First-principles data

SrNiSn2Ge in I4mm, no. 107, neutral Ge-site vacancy, calculated in a cell of 25 atoms; hybrid DFT (HSE06); electronic DOS in a window of about ±0.4 eV centered on the Fermi energy: 0.303 states/eV per atom